First-principles data

harmonic transition-state theory on rev-vdW-DF2 run on reaction ScCp2* + AlH(CH3)2Cl* → Sc(CH3)Cp2* + AlH(CH3)Cl* on Al/Sc-terminated Al3Sc(111) (remark: this method missed its lab check on barriers; an adsorbate's ring lies on the surface, and has nearly left its metal; only an estimate, as no saddle converged) finished: log10 of the backward rate constant in s⁻¹ (300 °C, per site at unit coverages) = 5.0
harmonic transition-state theory on optB88-vdW//rev-vdW-DF2 run on reaction H2* → 2 H* on Ru/Si-terminated CsCl-type RuSi(110) precovered with 14.4 Si per nm², A = 0.97 nm² (remark: the same calculation in rev-vdW-DF2 missed its lab check on clean surfaces' barriers; the surface itself rearranges) finished: log10 of the backward rate constant in s⁻¹ (300 °C, per site at unit coverages) = 0.7
harmonic transition-state theory on optB88-vdW//rev-vdW-DF2 run on the reaction SiH4* + I* → SiH3* + HI* on Si-terminated tetragonal MoSi2(112) precovered with 5.6 I per nm², 1.24 nm² cell (remark: the same calculation in rev-vdW-DF2 missed its lab check on clean surfaces' barriers; the surface itself rearranges; the search may have missed a lower arrangement of the layer) finished: log10 of the backward rate constant in s⁻¹ (300 °C, per site at unit coverages) = 4.6
harmonic transition-state theory on optB88-vdW//rev-vdW-DF2 run on Si2H6* + Cl* → SiH3SiH2* + HCl* on the Si-terminated TiSi(210) surface (b < c < a) (remark: the same calculation in rev-vdW-DF2 missed its lab check on barriers; only an estimate, as no saddle converged) finished: log10 of the backward rate constant in s⁻¹ (300 °C, per site at unit coverages) = 10.2
harmonic transition-state theory on rev-vdW-DF2 run on CH3CH2I(ads) → CH2CH2I(ads) + H(ads) on Ru(0001) at a CO precoverage of 9.8 nm⁻², A = 1.02 nm² (remark: this method missed its lab check on clean surfaces' barriers; an adsorbed state may be short-lived; only an estimate, as no saddle converged; further bonds break past the saddle) finished: log10 of the backward rate constant in s⁻¹ (300 °C, per site at unit coverages) = 9.7
harmonic transition-state theory on RPBE//rev-vdW-DF2 run on bond cleavage in SiH4* to yield SiH3* and H* on Mo(110) with an acetylacetonate adlayer of 2.3 ligands nm⁻², 1.75 nm² cell, acac: acetylacetonate (remark: the layer has a lower arrangement that the search missed; no saddle, as the path falls straight to the products) finished: log10 of the backward rate constant in s⁻¹ (300 °C, per site at unit coverages) = 10.9, log10 of the reaction probability per collision from the gas (300 °C, if the layer doesn't block it) = 0.0
harmonic transition-state theory on RPBE//rev-vdW-DF2 run on the reaction Al(acac)(CH3)2* → Al(CH3)2* + acac* on Ni(111), acac: acetylacetonate (remark: DFT didn't follow the whole path) finished: log10 of the backward rate constant in s⁻¹ (300 °C, per site at unit coverages) = 11.0, log10 of the reaction probability per collision from the gas (300 °C) = -24.0
harmonic transition-state theory on rev-vdW-DF2 run on the reaction Si3H8* → SiH3SiH2* + SiH3* on Si-terminated NbSi2(10-12) precovered with 16.9 Nb per nm², 1.53 nm² cell (remark: this method missed its lab check on clean surfaces' barriers; the surface itself rearranges; the layer rearranges into a lower form than its reference; an adsorbed state may be short-lived; the layer is metastable; only an estimate, as no saddle converged; may be too fast, as any rise to the separated fragments isn't counted; a reactant or product has no intact minimum) finished: log10 of the backward rate constant in s⁻¹ (300 °C, per site at unit coverages) = -11.1
harmonic transition-state theory on RPBE//rev-vdW-DF2 run on the reaction Al(CH3)2Cl* + RuCl4* → Al(CH3)2Cl2* + RuCl3* on Al/Ru-terminated RuAl(110) (remark: a bond is so stretched that an adsorbate may be little more than its pieces; close to its periodic image, so may depend on the cell's size; only an estimate, as no saddle converged; further bonds break past the saddle) finished: log10 of the backward rate constant in s⁻¹ (300 °C, per site at unit coverages) = 2.7
harmonic transition-state theory on RPBE//rev-vdW-DF2 run on CH3CH* + O* -> CH3C* + OH* on Ir (100) finished: log10 of the backward rate constant in s⁻¹ (300 °C, per site at unit coverages) = 2.5
harmonic transition-state theory on RPBE//rev-vdW-DF2 run on the reaction NH3* → NH2* + H* on Al/Ni-terminated NiAl(110) precovered with 6.4 NH per nm², 0.94 nm² cell finished: log10 of the backward rate constant in s⁻¹ (300 °C, per site at unit coverages) = 4.9, log10 of the reaction probability per collision from the gas (300 °C, if the layer doesn't block it) = -9.8
harmonic transition-state theory on RPBE//rev-vdW-DF2 run on reaction SiH3CH3* → CH3* + SiH3* on Si-terminated Mo3Si(110) precovered with 7.4 CH3 per nm², A = 1.35 nm² (remark: the layer rearranges into a lower form than its reference; the layer has a lower arrangement that the search missed; the layer rearranges into a higher form than its reference, and a lower one may exist) finished: log10 of the backward rate constant in s⁻¹ (300 °C, per site at unit coverages) = 9.9
harmonic transition-state theory on r²SCAN+rVV10//rev-vdW-DF2 run on reaction Cu(hfac)(cod)* + O* → Cu(cod)* + CF3C(O)2CHC(CF3)O* on Cu(111), cod: 1,5-cyclooctadiene, hfac: hexafluoroacetylacetonate (remark: the same calculation in rev-vdW-DF2 missed its lab check on barriers; the saddle is only one stage's, and another may be higher; DFT didn't follow the whole path) finished: log10 of the backward rate constant in s⁻¹ (300 °C, per site at unit coverages) = 9.0
harmonic transition-state theory on optB88-vdW//rev-vdW-DF2 run on reaction Pt(MeCp)(CH3)3* + O* → Pt(cyclo[C(CH2)CHCHCHCH])(CH3)3* + OH* on Pt(111) (remark: the same calculation in rev-vdW-DF2 missed its lab check on barriers; an adsorbate's ring lies on the surface, and has nearly left its metal) finished: log10 of the backward rate constant in s⁻¹ (300 °C, per site at unit coverages) = -2.0
harmonic transition-state theory on r²SCAN+rVV10//rev-vdW-DF2 run on reaction Rh(C2H4)2(Cp)* → Rh(cyclo[CCHCHCHCH])(C2H4)2* + H* on Rh(111) (remark: the same calculation in rev-vdW-DF2 missed its lab check on barriers; an adsorbate's ring lies on the surface, and has nearly left its metal; the slab's lower magnetic state isn't used) finished: log10 of the backward rate constant in s⁻¹ (300 °C, per site at unit coverages) = -9.2
harmonic transition-state theory on RPBE//rev-vdW-DF2 run on dissociation of adsorbed Si3H8 into adsorbed SiH3SiH2SiH2 and H on Co/Si-terminated CoSi(100) with 8.5 preadsorbed Cl atoms per nm², A = 1.17 nm² (remark: the surface itself rearranges; the layer rearranges into a higher form than its reference, and a lower one may exist) finished: log10 of the backward rate constant in s⁻¹ (300 °C, per site at unit coverages) = 11.5, log10 of the reaction probability per collision from the gas (300 °C, if the layer doesn't block it) = -23.3
harmonic transition-state theory on RPBE//rev-vdW-DF2 run on elementary step *SiCl2 → *SiCl + *Cl over Sc/Si-terminated ScSi(010) (lattice parameters ordered c < a < b) (remark: a bond is so stretched that an adsorbate may be little more than its pieces; the saddle is mainly another motion than the bond's breaking) finished: log10 of the backward rate constant in s⁻¹ (300 °C, per site at unit coverages) = 1.3
harmonic transition-state theory on RPBE//rev-vdW-DF2 run on reaction Ti(CH3)2Cp2* → Ti(CH3)2(Cp)* + (Cp)* on N/Ti-terminated TiN(100) (remark: DFT didn't follow the whole path) finished: log10 of the backward rate constant in s⁻¹ (300 °C, per site at unit coverages) = -1.3, log10 of the reaction probability per collision from the gas (300 °C) = -20.5
harmonic transition-state theory on RPBE//rev-vdW-DF2 run on SiH3–H bond-breaking step SiH4* → SiH3* + H* on Si-terminated t-WSi2(112) with 4.0 N(CH3)2 nm⁻² preadsorbed, A = 1.24 nm² finished: log10 of the backward rate constant in s⁻¹ (300 °C, per site at unit coverages) = 0.2, log10 of the reaction probability per collision from the gas (300 °C, if the layer doesn't block it) = -16.0
harmonic transition-state theory on rev-vdW-DF2 run on SiH3CH3* ⟶ SiH2CH3* + H* on a 5.1 nm⁻² F-precovered, Si-terminated PtSi(011) surface (b < a < c), A = 1.58 nm² (remark: this method missed its lab check on clean surfaces' barriers) finished: log10 of the backward rate constant in s⁻¹ (300 °C, per site at unit coverages) = 10.1
harmonic transition-state theory on optB88-vdW//rev-vdW-DF2 run on elementary step Mo(NH)I* → Mo(HI)N* on β-Mo2N(001) with Mo/N termination (remark: the same calculation in rev-vdW-DF2 missed its lab check on barriers; a lower path, on which other bonds change too, may exist) finished: log10 of the backward rate constant in s⁻¹ (300 °C) = 6.1
harmonic transition-state theory on optB88-vdW//rev-vdW-DF2 run on CH3N* → CH3* + N*, Al/Cu-terminated θ-CuAl2(101) (remark: the same calculation in rev-vdW-DF2 missed its lab check on barriers; the surface itself rearranges; a lower minimum than the products' lies just after the saddle) finished: log10 of the backward rate constant in s⁻¹ (300 °C, per site at unit coverages) = -8.3
harmonic transition-state theory on RPBE//rev-vdW-DF2 run on *SiF3I → *SiF2I + *F on the Co/Si-terminated CoSi2(110) facet (remark: the path may rise further; only an estimate, as no saddle converged) finished: log10 of the backward rate constant in s⁻¹ (300 °C, per site at unit coverages) = 2.7, log10 of the reaction probability per collision from the gas (300 °C) = -9.7
harmonic transition-state theory on rev-vdW-DF2 run on reaction Ir(C2H4)2(Cp)* → Ir(cyclo[CCHCHCHCH])(C2H4)2* + H* on Al/Ir-terminated IrAl(110) (remark: this method missed its lab check on barriers; an adsorbate's ring lies on the surface, and has nearly left its metal) finished: log10 of the backward rate constant in s⁻¹ (300 °C, per site at unit coverages) = -5.1
harmonic transition-state theory on r²SCAN+rVV10//rev-vdW-DF2 run on NH2* + O* → NH* + OH* on Ti5Si3(0001) (Si/Ti termination) (remark: the same calculation in rev-vdW-DF2 missed its lab check on barriers; run without spin, with rev-vdW-DF2's change with spin added; the program warned about an electronic state; a much lower path may exist) finished: log10 of the backward rate constant in s⁻¹ (300 °C, per site at unit coverages) = -5.4
harmonic transition-state theory on optB88-vdW//rev-vdW-DF2 run on SiH2Cl2* → SiHCl2* + H* step on Ni/Si-terminated NiSi(111) carrying 1.9 preadsorbed N,N'-dimethylacetamidinate (Me-amd) ligands per nm², 1.54 nm² cell, Me-amd: N,N'-dimethylacetamidinate (remark: the same calculation in rev-vdW-DF2 missed its lab check on clean surfaces' barriers; the layer rearranges into a higher form than its reference, and a lower one may exist; the barrier may be too high, as the path starts above the reactants' lowest state; the search may have missed a lower arrangement of the layer; the saddle is mainly another motion than the bond's breaking) finished: log10 of the backward rate constant in s⁻¹ (300 °C, per site at unit coverages) = -1.5
harmonic transition-state theory on RPBE//rev-vdW-DF2 run on adsorbed SiI3CH3 splitting into adsorbed CH3 and SiI3 on the C54-TiSi2(131) slab (Si/Ti-terminated, axes a < b < c) (remark: it probably has a faster way to split; only an estimate, as no saddle converged) finished: log10 of the backward rate constant in s⁻¹ (300 °C, per site at unit coverages) = 5.2, log10 of the reaction probability per collision from the gas (300 °C) = -2.1
harmonic transition-state theory on r²SCAN+rVV10//rev-vdW-DF2 run on reaction SiH2Cl2* → SiHCl2* + H* on Ni-terminated δ-Ni2Si(100) (b < a < c) with 22.9 Ni per nm² preadsorbed, A = 1.05 nm² (remark: the same calculation in rev-vdW-DF2 missed its lab check on clean surfaces' barriers; may include the slab's own magnetism; the saddle is mainly another motion than the bond's breaking) finished: log10 of the backward rate constant in s⁻¹ (300 °C, per site at unit coverages) = -7.3, log10 of the reaction probability per collision from the gas (300 °C) = 0.0
harmonic transition-state theory on r²SCAN+rVV10//rev-vdW-DF2 run on the reaction cyclo[CH(SiI)CHCHCHCH]* → (Cp)* + SiI* on Si-terminated Mo5Si3(110) (remark: the same calculation in rev-vdW-DF2 missed its lab check on barriers; the barrier may be far too high, as the path may not begin at the reactant's lowest pose) finished: log10 of the backward rate constant in s⁻¹ (300 °C, per site at unit coverages) = 8.8
harmonic transition-state theory on rev-vdW-DF2 run on the reaction Al(CH3CH(CH2)CH3)2(EtCp)* → Al(CH3CH(CH2)CH3)2* + (EtCp)* on Al-terminated Ni2Al3(10-11) (remark: this method missed its lab check on barriers) finished: log10 of the backward rate constant in s⁻¹ (300 °C, per site at unit coverages) = 4.9, log10 of the reaction probability per collision from the gas (300 °C) = 0.0
harmonic transition-state theory on r²SCAN+rVV10//rev-vdW-DF2 run on the reaction Al(CH3)2Cl* → Al(CH3)2* + Cl* on Al/Co-terminated CoAl(110) precovered with 14.3 Al per nm², 0.91 nm² cell (remark: the same calculation in rev-vdW-DF2 missed its lab check on clean surfaces' barriers; an adsorbed state may be short-lived; the slab's lower magnetic state isn't used; further bonds break past the saddle) finished: log10 of the backward rate constant in s⁻¹ (300 °C, per site at unit coverages) = 11.9
harmonic transition-state theory on optB88-vdW//rev-vdW-DF2 run on reaction Al(CH3CH(CH2)CH3)(MeCp)* → Al(CH3CH(CH2)CH3)* + (MeCp)* on Al-terminated D023-ZrAl3(110) (remark: the same calculation in rev-vdW-DF2 missed its lab check on barriers; no saddle, as the path falls straight to the products) finished: log10 of the backward rate constant in s⁻¹ (300 °C, per site at unit coverages) = 10.3